Simulation summary

r2SCAN run on Hf3TiNb2N6 (space group P-3m1) finished: volume = 11.0 Å³ per atom